We ran transition-state theory on optB88-vdW//r²SCAN+rVV10 on tricarbonyl(trimethylenemethane)ruthenium adsorbed on a full inhibitor layer of methanethiol (bound by MeSH → CH3S* + ½ H2; 6.2 per nm²), less one molecule per cell, on clean (100)-oriented TiN surface (supercell area 1.78 nm², p_gas = 10 Pa) (remark: not checked against measurements; with estimated vibrations) and found that its log10 θeq of the intact molecule at 250 °C, neglecting reactions is -10.4.
We ran DD-r²SCAN + one-dimensional multiphonon theory with HSE06 coupling on interstitial Ir in corundum (alumina) (total spin moment of 0 μB in the -1 charge state and 1 μB in the -2 charge state) (remark: the same atoms are lower as another defect; one vibration describes it poorly; such values missed their lab check badly, and real capture can be far faster) and found that its electron capture cross section by direct multiphonon emission at 300 K for the defect in charge state -1 is 2.5e-17 cm².
When gaseous Re(O)Me (name: methyloxorhenium) is calculated with ωB97M-V//ωB97X-D3(BJ) (remark: a ground state's spin is unsure), the positive-ion energy change on relaxing from the neutral's geometry is -0.03 eV and the energy of the relaxed anion relative to the anion at the neutral geometry is -0.13 eV.
We ran scalar-relativistic r²SCAN on the Na–Os pair (neutral atoms, isolated) (lowest-lying state found, central collision (b = 0), energy in the centre-of-mass frame) (remark: not checked against measurements) and found that its r_min at 300 eV is 0.751 Å, its r_min at 1000 eV is 0.532 Å and its r_min at 3000 eV is 0.3662 Å.
When an O atom (neighbours Ga at 1.82 Å (which has 4 O), Ga at 1.84 Å (4 O), In at 2.23 Å (6 O); 2.35 Å from the defect) at interstitial H (charge -1; as H on metal; nearest metals Ga at 1.6 Å, Zn at 2.0 Å, Ga at 2.7 Å, Ga at 2.8 Å and Zn at 3.0 Å) in amorphous InGaZnO4 (cooled at 3 K/ps) is calculated with LAK ΔSCF on r²SCAN geometries (remark: not checked against measurements; a learned potential made the glass; usually not the lowest form at this charge; without the cell's charged background, about 0.2 eV higher per unit of positive charge), the ΔEB(O 1s) with respect to the pristine-film O average is -0.01 eV.
When a C atom (in C7H11HfN; bonded to H, 2 C and Hf; one of 5 alike) of the adsorbed product of the step O-Hf(C5H5)(NMe2)2* + H → O-Hf(C5H5)(NMe2)* + HNMe2 (earlier: HfCp(NMe2)3 binds at O-H and loses NMe2 as HNMe2) on silanol-terminated SiO2 (α-cristobalite, (101) face) with 4.9 single ≡Si–OH sites per nm² (coverage = 0.61/nm2) is calculated with r²SCAN ΔSCF on r²SCAN+rVV10 geometries (remark: not checked against measurements; the product may have lower forms), the C 1s chemical shift ΔEb against C with H, 2 C and Hf neighbours in HfCp(NMe2)3 vapour is -0.26 eV, the initial-state part of the C 1s shift (relative to C bonded to H, 2 C and Hf in gaseous HfCp(NMe2)3) is 0.38 eV and the final-state (screening) part of the C 1s shift (relative to C bonded to H, 2 C and Hf in gaseous HfCp(NMe2)3) is -0.64 eV.
When the gas-phase reaction AgI → Ag + I is calculated with r²SCAN-D4//PBE0-D3(BJ), the bond dissociation energy at 298 K (as an enthalpy) is 233.5 kJ/mol.
When an O atom (bonded to 2 In and 2 Ga at 1.92 to 2.32 Å) in amorphous oxide of In and Ga in the atomic ratio 1:2 (defect-free quenched configuration #2) is calculated with HSE06 on r²SCAN geometries (remark: such values missed their lab check; a learned potential made the glass), the ¹⁷O C_Q is 3.52 MHz.
We ran ωB97X-D3(BJ) on gaseous MoCl2(CO)2 (name: dicarbonyldichloromolybdenum) and found that its Mo Hirshfeld charge is 0.52 e, its Hirshfeld charge on each Cl atom is -0.23 e, its Hirshfeld group charge per coordinated carbonyl is -0.03 e, its Hirshfeld Nα − Nβ for the Mo atom is 1.25, its spin population (Hirshfeld) of each chlorine atom is 0.17 and its Hirshfeld spin population ρs of each carbonyl is 0.20.
We ran PBEsol on HSE06 geometries on a Si-on-In substitution adjacent to a N-on-O substitution in bixbyite indium oxide [No. 206] (charge +1, spin 1/2, on the In site with 6 O at a mean 2.19 Å, about C1 symmetry, nucleus: In with 5 O at 2.13 to 2.40 Å and 1 N at 2.14 Å, 2.14 Å from the atom with the most spin) (remark: this charge is never the stable one; the isotropic part lacks core polarization) and found that its A_iso(¹¹⁵In) is -197 MHz and its ¹¹⁵In dipolar hyperfine coupling T (A∥ = A_iso + 2T) is -3.20 MHz.
We ran RPBE + Boltzmann transport with electron-phonon scattering on beta′-AgZn (remark: the same calculation in r2SCAN missed its lab check on Hall coefficients for a constant mean free path; the functionals disagree on the Hall coefficient's sign) and found that its ordinary RH at 295 K (low-field limit, negative if electron-like) is -0.081 ×10⁻¹⁰ m³/C and its 295 K carrier Hall mobility (phonon scattering only) is 1.1 cm²/(V s).
We ran ωB97M-V//r²SCAN+rVV10 on SiPh(OMe)3 adsorbed on amorphous Si3N4 with 4.3 NH2 and 4.3 NH per nm² (coverage 0.43 per nm², intact) (remark: not checked against measurements; one small patch, and a learned potential made the glass; the surface is metastable, as it has a lower form) and found that its binding energy to the surface (negative if bound) is -1.16 eV.
When the dissociation of an isolated CaI2 molecule into CaI and I⁻ upon capture of a free electron is calculated with B2GP-PLYP-D3(BJ)//ωB97X-D3(BJ) (remark: not checked against measurements), the thermochemical onset at 0 K is 0.64 eV.
When gas-phase negative ion formation via e⁻ + CH2FI → CH2I⁻ + F is calculated with PBE0-D3(BJ)//ωB97X-D3(BJ) (remark: not checked against measurements), the thermochemical onset at 0 K is 3.53 eV.
We ran RPBE//rev-vdW-DF2 on the reaction Ni(acac)2* → Ni(CH3C(O)CC(CH3)O)(acac)* + H* on Al/Ni-terminated NiAl(110) (acac: acetylacetonate) (remark: this method puts whole depositions too far uphill) and found that its surface reaction energy ΔE, each adsorbate in its own cell is -0.24 eV.
We ran harmonic transition-state theory on RPBE//rev-vdW-DF2 on MoO2(C2H4)Br* → MoO2Br* + C2H4* on Mo(110) and found that its log10(kf/s⁻¹) at 200 °C is 9.5, its log10(kf/s⁻¹) at 300 °C is 10.2, its log10(kf/s⁻¹) at 400 °C is 10.7 and its log10 of the reverse rate constant in s⁻¹ at 300 °C, per site at unit coverages is 6.5.
We ran r²SCAN-D4/SMD//B3LYP-D4 on the reaction H2O + Si(GeH3)3(OSiH3) → Si(OH)(GeH3)2(OSiH3) + GeH4 in aqueous solution (1 M undissociated species in pure water, implicit solvent only) (remark: checked against only a few measurements) and found that its ΔG_rxn at 25 °C is -81.2 kJ/mol.
We ran HSE06 hybrid DFT on the Σ65 (740)[001] symmetric tilt grain boundary in diamond-cubic Si (remark: from thin grains and few k-points, so it can be tenths of an eV off) and found that its calculated band-gap energy is 1.23 eV, its highest occupied level vs. bulk VBM is 0.00 eV and its lowest empty level relative to the bulk CBM is 0.09 eV.
When cubic copper [No. 225] (isotropic in-plane tensile strain, (110) orientation, out-of-plane lattice spacing optimized) is calculated with DFT (PBEsol) (remark: not checked against measurements; in r2SCAN an instability sets in before the peak), the biaxial σ_ideal (true stress, first peak) is 25.9 GPa and the in-plane equibiaxial strain ΔL/L0 at the stress peak is 20 %.
We ran optB88-vdW//rev-vdW-DF2 on the reaction Ru(dmbd)(CO)3* + O* → Ru(CO)3* + CH3C(CH2)C(CH2)(CH3)O* on Ru(0001) precovered with 5.0 O per nm² (1.59 nm² cell, dmbd: 2,3-dimethylbutadiene) (remark: the same calculation in rev-vdW-DF2 missed its lab check on clean surfaces' barriers; only an estimate, as no saddle converged; the clean surface's cell may differ in width; the clean surface's value is doubtful) and found that its ΔETS relative to the clean surface (gas-phase reference for both) is 2.19 eV.
When CH3N(ads) → CH3(ads) + N(ads) on Al-terminated Al3Ta(110) is calculated with harmonic transition-state theory on rev-vdW-DF2 (remark: this method missed its lab check on barriers), the log10(kf/s⁻¹) at 200 °C is -7.3, the log10(kf/s⁻¹) at 300 °C is -3.6, the log10(kf/s⁻¹) at 400 °C is -1.0 and the log10 of the reverse rate constant in s⁻¹ at 300 °C, per site at unit coverages is -2.7.
When the gas-phase ion-pair formation e⁻ + Co(CO)(NO)(SMe2) → Co(NO)(SMe2)⁻ + CO⁺ + e⁻ is calculated with B2GP-PLYP-D3(BJ)//ωB97X-D3(BJ) (remark: not checked against measurements), the thermochemical onset at 0 K is 15.73 eV.
When gold replacing aluminum at the pure edge (1/2)⟨110⟩ dislocation in cubic aluminum [No. 225] (b = 1/2⟨110⟩, ξ ∥ ⟨112⟩, (111) glide plane, defect repeated periodically every 9.8 Å along the line) is calculated with r²SCAN on PBEsol geometries (remark: this method missed its lab check), the binding energy to the dislocation (positive = attractive) is 0.14 eV.
When gaseous Cu(C7H10)(tfac) (C7H10 has SMILES C=C(C)C#CCC) (from the crystal with space group P-1, 2 formula units per primitive cell) is calculated with rev-vdW-DF2, the electric dipole moment is 3.40 D, the harmonic frequency of the softest vibrational mode is 21 1/cm, the ⟨Cu–O⟩ is 1.933 Å and the ⟨Cu–C⟩ is 1.936 Å.